Relaxed structures from a DFT study of Ge on C's site at the 30° Shockley partial in C (Fd-3m)

They can include metastable forms and reference structures, such as a clean host or a free molecule. Learned potentials proposed many of the starting structures, and made any amorphous part.

The defect in the dipole's cell (C575Ge, charge -2), relaxed in r2SCAN:
576
Lattice="13.4648 -12.3769 0.6472 12.7765 12.3769 -0.4994 0 0 10.0687" pbc="T T T"
C 7.864 5.897 -0.174
C 10.815 3.847 -0.055
C 16.621 4.389 -0.076
C 12.26 5.908 -0.052
C 16.613 5.92 -0.086
C 9.334 6.42 -0.107
C 18.058 6.441 -0.128
C 9.352 7.974 -0.085
C 9.401 1.775 -0.021
C 13.776 1.802 0.011
C 10.848 2.305 -0.016
C 15.21 2.325 -0.013
C 15.182 3.864 -0.044
C 12.269 4.366 -0.043
C 13.715 6.424 -0.048
C 13.726 7.964 -0.032
C 10.827 8.484 -0.038
C 15.177 8.477 -0.042
C 10.875 10.029 0.015
C 15.205 10.017 -0.006
C 12.338 10.545 0.037
C 8.076 -0.292 0.131
C 12.402 -0.261 0.084
C 9.492 0.232 0.084
C 8.129 -1.841 0.205
C 18.368 -4.415 0.309
C 6.733 -3.917 0.315
C 6.72 -2.409 0.304
Ge 19.891 -2.22 0.29
C 5.283 -4.416 0.376
C 19.859 -4.035 0.383
C 3.872 -1.848 0.47
C 3.922 -0.285 0.562
C 2.517 0.246 0.616
C 21.597 -1.702 0.663
C 2.631 1.807 0.739
C 25.875 -0.262 0.767
C 24.462 0.268 0.804
C 4.133 2.301 0.804
C 21.566 -0.184 0.897
C 4.16 3.849 0.863
C 21.67 2.392 0.997
C 21.683 3.914 1.01
C 5.644 4.342 0.978
C 20.231 1.905 1.12
C 8.609 3.829 1.142
C 18.788 4.416 1.11
C 18.784 5.936 1.106
C 7.134 6.41 1.062
C 7.171 1.731 1.155
C 15.947 1.816 1.248
C 8.636 2.281 1.19
C 17.373 2.35 1.203
C 13.005 3.855 1.225
C 17.351 3.885 1.17
C 10.072 4.357 1.181
C 14.451 4.374 1.215
C 10.067 5.906 1.171
C 14.441 5.911 1.206
C 11.531 6.422 1.202
C 15.888 6.428 1.186
C 11.546 7.967 1.222
C 15.894 7.96 1.197
C 13.007 8.48 1.238
C 14.575 -0.254 1.332
C 18.866 -0.176 1.347
C 11.662 0.249 1.33
C 16.003 0.273 1.306
C 11.596 1.793 1.266
C 13.037 2.314 1.258
C 13.044 10.024 1.281
C 14.497 10.54 1.281
C 11.749 -10.539 1.387
C 13.205 -10.027 1.388
C 13.239 -8.485 1.43
C 14.701 -7.978 1.447
C 13.234 -3.86 1.44
C 13.197 -2.318 1.406
C 10.289 -1.816 1.414
C 14.636 -1.799 1.399
C 10.235 -0.272 1.356
C 7.295 0.196 1.369
C 10.352 -7.957 1.472
C 10.354 -6.426 1.481
C 14.711 -6.434 1.465
C 11.801 -5.913 1.46
C 16.174 -5.927 1.496
C 11.788 -4.375 1.451
C 16.165 -4.376 1.486
C 8.888 -3.88 1.492
C 17.628 -3.858 1.53
C 8.861 -2.343 1.459
C 17.56 -2.294 1.508
C 20.218 0.432 1.482
C 19.117 -6.473 1.623
C 7.46 -5.935 1.555
C 7.453 -4.418 1.551
C 5.999 -1.89 1.593
C 5.997 -0.429 1.596
C 20.604 -4.419 1.699
C 4.561 -3.908 1.662
C 4.572 -2.385 1.684
C 18.942 -1.685 1.669
C 22.093 -3.878 1.806
C 4.707 0.21 1.842
C 22.179 -2.316 1.894
C 1.78 -0.269 1.861
C 0.363 0.258 1.898
C 23.651 -1.823 1.952
C 23.751 -0.249 2.054
C 22.376 0.302 2.12
C 4.856 1.759 2.067
C 22.397 1.867 2.205
C 6.383 2.239 2.305
C 6.384 3.81 2.288
C 20.96 4.429 2.293
C 7.863 5.896 2.348
C 19.502 2.457 2.366
C 19.503 3.943 2.355
C 7.862 4.339 2.363
C 16.623 4.388 2.442
C 16.614 5.919 2.432
C 9.333 6.422 2.413
C 18.059 6.436 2.39
C 9.347 7.977 2.432
C 18.106 0.326 2.547
C 9.401 1.775 2.496
C 13.778 1.802 2.528
C 18.087 1.87 2.469
C 10.848 2.305 2.502
C 15.212 2.325 2.505
C 10.815 3.847 2.462
C 15.183 3.864 2.473
C 12.269 4.367 2.474
C 12.26 5.908 2.466
C 13.715 6.424 2.47
C 13.726 7.964 2.485
C 10.825 8.485 2.484
C 15.177 8.477 2.476
C 10.878 10.031 2.543
C 15.205 10.018 2.512
C 13.912 -10.552 2.631
C 8.076 -0.292 2.648
C 12.404 -0.261 2.601
C 16.719 -0.232 2.593
C 9.492 0.232 2.601
C 13.835 0.258 2.581
C 12.339 10.545 2.564
C 11.052 -10.008 2.675
C 15.386 -10.04 2.655
C 11.072 -8.472 2.71
C 15.423 -8.497 2.705
C 12.522 -7.965 2.7
C 12.528 -6.427 2.715
C 13.981 -5.916 2.718
C 9.617 -4.384 2.741
C 13.968 -4.375 2.709
C 11.056 -3.864 2.709
C 15.42 -3.86 2.723
C 11.023 -2.325 2.676
C 15.369 -2.314 2.691
C 8.128 -1.841 2.722
C 12.458 -1.805 2.654
C 16.798 -1.788 2.701
C 16.899 -7.998 2.755
C 8.184 -6.433 2.795
C 16.909 -6.444 2.774
C 9.629 -5.915 2.752
C 18.382 -5.936 2.841
C 18.378 -4.37 2.825
C 6.734 -3.918 2.832
C 6.72 -2.409 2.821
C 5.284 -4.419 2.893
C 19.855 -3.843 2.893
C 19.846 -2.257 2.9
C 3.872 -1.848 2.987
C 21.412 -1.77 3.119
C 3.923 -0.284 3.079
C 2.518 0.247 3.134
C 20.272 0.434 3.179
C 25.872 -0.262 3.298
C 21.59 -0.214 3.329
C 24.455 0.27 3.335
C 2.632 1.808 3.256
C 4.134 2.303 3.321
C 4.162 3.852 3.38
C 20.256 1.907 3.541
C 21.679 2.402 3.495
C 21.687 3.919 3.522
C 5.645 4.348 3.494
C 18.787 4.419 3.639
C 18.784 5.938 3.633
C 7.123 6.435 3.563
C 7.171 1.731 3.672
C 8.636 2.28 3.707
C 17.369 2.357 3.728
C 8.608 3.828 3.659
C 13.005 3.855 3.742
C 17.349 3.889 3.696
C 10.072 4.358 3.698
C 14.45 4.374 3.732
C 10.066 5.907 3.688
C 14.441 5.911 3.723
C 11.53 6.421 3.72
C 15.887 6.429 3.703
C 11.544 7.965 3.739
C 15.894 7.96 3.714
C 18.965 -0.195 3.772
C 11.662 0.25 3.846
C 15.995 0.272 3.833
C 11.596 1.793 3.783
C 15.944 1.818 3.772
C 13.037 2.314 3.775
C 13.008 8.48 3.755
C 13.046 10.023 3.799
C 14.5 10.539 3.799
C 11.748 -10.539 3.909
C 13.205 -10.027 3.908
C 13.239 -8.485 3.949
C 13.193 -2.318 3.927
C 10.288 -1.816 3.931
C 14.629 -1.8 3.92
C 10.235 -0.272 3.873
C 14.57 -0.254 3.858
C 7.294 0.196 3.886
C 10.353 -7.954 3.987
C 14.702 -7.976 3.964
C 10.355 -6.424 3.998
C 14.712 -6.432 3.982
C 11.801 -5.912 3.978
C 16.176 -5.923 4.013
C 11.787 -4.375 3.968
C 16.166 -4.373 4.002
C 8.888 -3.88 4.009
C 13.232 -3.86 3.958
C 17.631 -3.85 4.042
C 8.861 -2.343 3.976
C 17.596 -2.297 3.997
C 19.079 -1.745 4.041
C 19.118 -6.462 4.137
C 7.459 -5.934 4.075
C 7.453 -4.417 4.069
C 5.999 -1.89 4.11
C 5.997 -0.429 4.112
C 20.595 -4.37 4.204
C 4.561 -3.907 4.178
C 4.573 -2.384 4.201
C 22.078 -3.868 4.322
C 22.111 -2.313 4.388
C 1.784 -0.269 4.378
C 4.707 0.21 4.358
C 0.369 0.258 4.415
C 23.61 -1.815 4.451
C 23.693 -0.249 4.58
C 22.254 0.3 4.639
C 4.856 1.76 4.584
C 22.355 1.858 4.72
C 6.383 2.241 4.821
C 6.384 3.813 4.803
C 20.963 4.418 4.809
C 19.536 2.356 4.876
C 19.522 3.9 4.867
C 7.859 4.344 4.874
C 7.858 5.909 4.858
C 16.612 5.923 4.949
C 9.33 6.426 4.926
C 18.058 6.443 4.907
C 9.342 7.98 4.946
C 18.209 0.306 5.036
C 9.401 1.773 5.013
C 13.775 1.803 5.045
C 18.115 1.842 4.971
C 10.848 2.304 5.019
C 15.208 2.327 5.022
C 10.815 3.847 4.979
C 15.181 3.866 4.99
C 12.269 4.366 4.991
C 16.619 4.394 4.958
C 12.26 5.908 4.982
C 13.715 6.424 4.987
C 13.726 7.964 5.002
C 10.82 8.486 4.996
C 15.178 8.477 4.993
C 10.86 10.03 5.047
C 15.207 10.018 5.029
C 13.915 -10.551 5.148
C 12.4 -0.261 5.118
C 16.763 -0.24 5.09
C 9.492 0.232 5.118
C 13.828 0.258 5.098
C 12.332 10.546 5.071
C 11.036 -10.017 5.193
C 15.387 -10.039 5.172
C 11.065 -8.477 5.228
C 15.424 -8.496 5.222
C 12.519 -7.968 5.217
C 12.527 -6.428 5.232
C 13.981 -5.916 5.235
C 13.968 -4.374 5.226
C 11.055 -3.865 5.227
C 15.422 -3.859 5.237
C 11.021 -2.325 5.194
C 15.383 -2.313 5.196
C 8.128 -1.841 5.239
C 12.453 -1.806 5.171
C 16.834 -1.787 5.2
C 8.076 -0.292 5.165
C 16.9 -7.996 5.272
C 8.183 -6.438 5.312
C 16.91 -6.443 5.29
C 9.628 -5.918 5.269
C 9.616 -4.386 5.259
C 18.378 -4.366 5.339
C 6.733 -3.916 5.349
C 6.72 -2.408 5.338
C 18.382 -5.932 5.356
C 5.283 -4.415 5.41
C 19.853 -3.834 5.407
C 19.848 -2.252 5.381
C 3.873 -1.848 5.505
C 21.378 -1.769 5.641
C 3.924 -0.284 5.597
C 2.519 0.247 5.651
C 25.871 -0.262 5.801
C 24.455 0.267 5.838
C 2.633 1.808 5.773
C 4.134 2.303 5.838
C 21.503 -0.216 5.908
C 4.162 3.852 5.897
C 21.667 2.391 6.029
C 21.682 3.914 6.044
C 5.645 4.347 6.01
C 20.229 1.91 6.148
C 18.787 4.419 6.144
C 18.784 5.937 6.14
C 7.122 6.434 6.077
C 7.171 1.73 6.188
C 8.636 2.28 6.222
C 17.371 2.355 6.231
C 8.609 3.827 6.172
C 17.349 3.888 6.202
C 10.072 4.358 6.213
C 14.45 4.374 6.249
C 10.066 5.907 6.203
C 14.441 5.911 6.241
C 11.53 6.422 6.235
C 15.887 6.429 6.221
C 15.894 7.96 6.232
C 18.885 -0.197 6.336
C 16 0.273 6.334
C 11.596 1.793 6.301
C 15.945 1.818 6.279
C 13.036 2.314 6.292
C 13.005 3.855 6.259
C 11.544 7.967 6.253
C 13.007 8.48 6.27
C 13.045 10.024 6.311
C 14.498 10.54 6.313
C 11.747 -10.541 6.421
C 13.205 -10.028 6.422
C 13.193 -2.318 6.438
C 10.287 -1.816 6.448
C 14.631 -1.8 6.428
C 10.234 -0.272 6.391
C 14.572 -0.254 6.362
C 7.294 0.196 6.404
C 11.661 0.25 6.364
C 13.238 -8.485 6.465
C 10.351 -7.957 6.506
C 14.701 -7.977 6.481
C 10.354 -6.426 6.515
C 14.711 -6.433 6.499
C 11.8 -5.913 6.495
C 16.175 -5.924 6.529
C 11.787 -4.376 6.485
C 16.164 -4.375 6.517
C 8.888 -3.88 6.526
C 13.232 -3.86 6.474
C 8.861 -2.343 6.493
C 17.587 -2.301 6.5
C 19.052 -1.752 6.512
C 20.211 0.437 6.495
C 7.459 -5.934 6.59
C 7.453 -4.417 6.586
C 17.625 -3.853 6.554
C 5.999 -1.89 6.628
C 5.997 -0.429 6.633
C 19.118 -6.462 6.651
C 20.594 -4.371 6.718
C 4.561 -3.908 6.696
C 4.573 -2.385 6.719
C 22.079 -3.872 6.839
C 22.114 -2.323 6.898
C 1.78 -0.269 6.894
C 4.707 0.21 6.876
C 0.362 0.258 6.931
C 23.619 -1.821 6.959
C 23.736 -0.254 7.079
C 22.354 0.279 7.143
C 4.856 1.759 7.101
C 22.388 1.857 7.233
C 6.382 2.239 7.337
C 6.384 3.81 7.318
C 20.959 4.429 7.326
C 19.501 2.458 7.394
C 19.502 3.943 7.388
C 7.862 4.337 7.386
C 7.864 5.891 7.367
C 9.333 6.421 7.442
C 18.059 6.436 7.424
C 18.102 0.32 7.541
C 9.401 1.775 7.53
C 18.086 1.866 7.482
C 10.848 2.305 7.535
C 15.212 2.324 7.538
C 10.815 3.847 7.495
C 15.183 3.864 7.507
C 12.269 4.367 7.508
C 16.623 4.388 7.475
C 12.26 5.908 7.499
C 16.614 5.919 7.466
C 13.714 6.424 7.503
C 9.347 7.978 7.464
C 13.726 7.964 7.518
C 10.825 8.485 7.512
C 15.177 8.477 7.509
C 15.205 10.017 7.545
C 12.404 -0.261 7.635
C 16.715 -0.232 7.611
C 9.492 0.232 7.635
C 13.835 0.258 7.614
C 13.778 1.802 7.562
C 10.877 10.031 7.557
C 12.339 10.545 7.584
C 13.912 -10.552 7.664
C 11.047 -10.013 7.707
C 15.386 -10.04 7.688
C 11.07 -8.475 7.743
C 15.423 -8.498 7.739
C 12.52 -7.967 7.734
C 12.527 -6.427 7.748
C 13.968 -4.375 7.742
C 11.056 -3.864 7.744
C 11.023 -2.325 7.711
C 15.37 -2.314 7.704
C 12.458 -1.805 7.687
C 16.801 -1.788 7.703
C 8.076 -0.292 7.683
C 16.899 -7.998 7.788
C 8.184 -6.433 7.829
C 16.909 -6.445 7.806
C 9.628 -5.915 7.786
C 13.981 -5.917 7.752
C 9.617 -4.385 7.776
C 15.419 -3.86 7.752
C 19.825 -2.254 7.841
C 8.128 -1.841 7.757
C 18.38 -5.936 7.872
C 5.284 -4.419 7.928
C 18.375 -4.371 7.852
C 6.734 -3.918 7.866
C 19.846 -3.844 7.918
C 6.72 -2.409 7.856
C 3.872 -1.848 8.021
C 21.405 -1.772 8.146
C 3.923 -0.284 8.113
C 2.518 0.246 8.167
C 20.26 0.435 8.197
C 25.87 -0.262 8.325
C 2.631 1.807 8.29
C 21.575 -0.22 8.362
C 24.452 0.269 8.363
C 4.133 2.301 8.355
C 4.16 3.848 8.413
C 21.676 2.399 8.525
C 5.644 4.342 8.526
C 20.252 1.905 8.571
C 21.686 3.917 8.554
C 7.134 6.405 8.578
C 18.921 -0.165 8.741
C 7.171 1.731 8.705
C 8.636 2.28 8.74
C 8.609 3.828 8.691
C 17.35 3.885 8.727
C 10.072 4.357 8.731
C 18.788 4.417 8.673
C 10.067 5.905 8.721
C 18.784 5.936 8.667
C 15.887 6.428 8.738
C 15.894 7.96 8.748
C 11.596 1.793 8.817
C 15.945 1.816 8.803
C 13.037 2.314 8.809
C 17.371 2.349 8.756
C 13.005 3.855 8.776
C 14.451 4.374 8.766
C 14.441 5.911 8.757
C 11.531 6.422 8.752
C 11.546 7.966 8.771
C 13.008 8.48 8.787
C 13.045 10.023 8.829
C 14.498 10.539 8.831
C 11.747 -10.54 8.94
C 13.204 -10.028 8.941
C 14.635 -1.799 8.948
C 18.958 -1.665 8.878
C 10.235 -0.272 8.907
C 14.571 -0.254 8.889
C 7.294 0.196 8.921
C 11.663 0.249 8.881
C 15.996 0.271 8.861
C 13.238 -8.486 8.982
C 10.352 -7.956 9.021
C 14.701 -7.978 8.998
C 10.355 -6.425 9.032
C 14.711 -6.433 9.016
C 11.801 -5.912 9.012
C 16.175 -5.926 9.046
C 11.788 -4.375 9.002
C 16.166 -4.373 9.035
C 8.888 -3.88 9.044
C 13.233 -3.86 8.992
C 8.862 -2.343 9.011
C 13.197 -2.318 8.958
C 17.559 -2.282 8.984
C 10.289 -1.816 8.965
C 7.459 -5.935 9.109
C 7.453 -4.417 9.104
C 17.63 -3.852 9.067
C 5.999 -1.89 9.145
C 19.116 -6.473 9.166
C 20.607 -4.431 9.228
C 4.561 -3.908 9.213
C 4.572 -2.385 9.235
C 5.997 -0.429 9.15
C 22.092 -3.879 9.361
C 22.175 -2.308 9.419
C 1.782 -0.27 9.411
C 4.706 0.21 9.393
C 0.368 0.257 9.447
C 23.642 -1.818 9.464
C 23.702 -0.246 9.607
C 4.856 1.759 9.618
C 22.265 0.312 9.671
C 22.358 1.863 9.749
C 6.384 3.811 9.838
C 20.963 4.415 9.843
C 6.383 2.24 9.855
C 19.536 2.349 9.912
C 19.522 3.896 9.902
C 7.862 4.34 9.909
C 18.114 1.837 10.007
C 16.759 -0.238 10.125
C 13.831 0.257 10.132
C 18.198 0.306 10.068
C 13.914 -10.553 10.181
C 11.037 -10.015 10.226
C 15.385 -10.042 10.205
C 11.023 -2.325 10.228
C 15.386 -2.312 10.231
C 12.457 -1.806 10.205
C 16.831 -1.78 10.231
C 11.066 -8.476 10.261
C 15.421 -8.501 10.256
C 12.52 -7.967 10.251
C 16.894 -8.005 10.306
C 16.902 -6.459 10.324
C 8.183 -6.439 10.346
C 12.527 -6.427 10.266
C 9.628 -5.918 10.304
C 13.982 -5.916 10.269
C 9.616 -4.386 10.293
C 13.971 -4.373 10.26
C 11.056 -3.865 10.261
C 15.426 -3.858 10.272
C 18.363 -5.96 10.39
